1. Na<sub>4</sub>InIr<sub>3</sub>S<sub>8</sub> (R-3m): r2SCAN meta-GGA distance between the nearest iridium and sulfur atoms 2.41 angstrom, distance between the nearest indium and sulfur atoms 2.59 angstrom, distance between the nearest sodium and sulfur atoms 2.75 angstrom